{"compound": "Al6Co5Cu2Ir", "space_group": "Pm", "method": "MACE-MPA-0 (machine-learned potential)", "V/N [Å3/atom]": 13}